K2PbSnI6 (P4/mmm)
functional: PBE
density: 3.827 g/cm³
mean distance to the nearest neighbour: 3.398 Å
lattice constant a: 6.325 Å
lattice constant c: 12.64 Å
mean distance from the K site to its 12 nearest neighbours: 4.472 Å

bcc Au
functional: PBE
density: 18.14 g/cm³
mean distance to the nearest neighbour: 2.861 Å
lattice constant a: 3.304 Å
mean distance from the Au site to its 8 nearest neighbours: 2.861 Å
experiment: Au (fcc, Fm-3m): density = 19.32 g/cm³ (273 K)

LiPdCu (Imma)
functional: PBE
density: 6.373 g/cm³
mean distance to the nearest neighbour: 2.627 Å
lattice constant a: 4.860 Å
lattice constant c: 7.073 Å
mean distance from the Pd site to its 12 nearest neighbours: 2.755 Å

hexagonal AlVHfC (#187), P3m1 order with 0% unlike pairs
functional: PBE
density: 7.670 g/cm³
mean distance to the nearest neighbour: 2.324 Å
lattice constant a: 3.138 Å
lattice constant c: 27.25 Å

orthorhombic Ni₂PbO₃ (#65)
functional: r2SCAN
density: 7.649 g/cm³
mean distance to the nearest neighbour: 2.000 Å
lattice constant a: 3.721 Å
lattice constant b: 11.67 Å
lattice constant c: 3.726 Å
mean distance from the Ni site to its 4 nearest neighbours: 1.876 Å

hexagonal CuAl (#187)
functional: PBEsol
density: 5.649 g/cm³
mean distance to the nearest neighbour: 2.572 Å
lattice constant a: 2.759 Å
lattice constant c: 4.038 Å
mean distance from the Al site to its 12 nearest neighbours: 2.665 Å
experiment: CuAl (body-centered orthorhombic): density = 5.13 g/cm³

fcc La
functional: PBE
density: 6.305 g/cm³
mean distance to the nearest neighbour: 3.726 Å
lattice constant a: 5.270 Å
mean distance from the La site to its 12 nearest neighbours: 3.726 Å
experiment: density = 6.17 g/cm³ (β (cubic)), a = 5.307 Å (β (fcc), 99.6% pure)

orthorhombic SnGePb₆ (#38)
functional: PBEsol
density: 10.08 g/cm³
mean distance to the nearest neighbour: 3.084 Å
lattice constant a: 5.061 Å
lattice constant b: 13.46 Å
lattice constant c: 6.937 Å
mean distance from the Pb site to its 4 nearest neighbours: 3.245 Å

In3Ga4AlS8 (P3m1)
functional: PBE+D3(BJ)
density: 4.075 g/cm³
mean distance to the nearest neighbour: 2.413 Å
lattice constant a: 3.684 Å
lattice constant c: 31.43 Å
mean distance from the S site to its 3 nearest neighbours: 2.413 Å

Sc2AlGa3N6 (Pm)
functional: PBEsol
density: 5.733 g/cm³
mean distance to the nearest neighbour: 2.108 Å
lattice constant a: 5.252 Å
lattice constant b: 3.052 Å
lattice constant c: 7.410 Å
β of the conventional cell: 90.23 °

PdCo3 (R-3m)
functional: PBEsol
density: 10.11 g/cm³
mean distance to the nearest neighbour: 2.460 Å
lattice constant a: 2.560 Å
lattice constant c: 24.58 Å
mean distance from the Co site to its 12 nearest neighbours: 2.527 Å

monoclinic Zn₄SnSSe₄ (#12)
functional: PBEsol
density: 6.236 g/cm³
mean distance to the nearest neighbour: 2.579 Å
lattice constant a: 12.54 Å
lattice constant b: 3.793 Å
lattice constant c: 9.371 Å
β of the conventional cell: 119.6 °